formula	space group	method	shear modulus [GPa]	Young's modulus [GPa]
Al4Hf5	P63/mcm	DFT (r2SCAN)	37	100